First-principles data

ordered NaTa0.5Nb0.5O3 [C2/c]
functional: DFT (PBE)
ΔHf: -2.6 eV atom⁻¹

Ba3Hf3Al2C2 [P-4m2]
functional: r²SCAN+rVV10
remark: doubtful: it includes the strain energy of another functional's geometry
ΔHf: 0.2 eV atom⁻¹

ZrPtSSe3 [P3m1]
functional: DFT (PBE)
remark: doubtful: it includes the strain energy of another functional's geometry
ΔHf: -0.9 eV atom⁻¹

ZnSnO2 [P21/m]
functional: DFT-LDA
remark: doubtful: it includes the strain energy of another functional's geometry
ΔHf: -1.5 eV atom⁻¹

ZrGeSi2O8 [R3m]
functional: MACE-MPA-0 (machine-learned potential)
ΔHf: -2.7 eV atom⁻¹

Pd2CoPtGe4 [Pm]
functional: DFT (PBEsol)
ΔHf: -0.5 eV atom⁻¹

ScTiAl2O6 [R3]
functional: SevenNet-l3i5 (machine-learned potential)
ΔHf: -3.0 eV atom⁻¹

Hf4AlN3 [P63/mmc]
functional: DFT (PBEsol)
remark: doubtful: it includes the strain energy of another functional's geometry
ΔHf: -1.8 eV atom⁻¹

Cd4SeSTe2 [P4/mmm]
functional: r²SCAN+rVV10
ΔHf: -0.5 eV atom⁻¹

ScInN2 [P4/mmm]
functional: PW91
ΔHf: -0.8 eV atom⁻¹

PbSiBi2 [R3m]
functional: revTPSS
remark: doubtful: it includes the strain energy of another functional's geometry
ΔHf: 0.4 eV atom⁻¹

AsNbSe2Te2 [P-6m2]
functional: PW91
remark: doubtful: it includes the strain energy of another functional's geometry
ΔHf: -0.3 eV atom⁻¹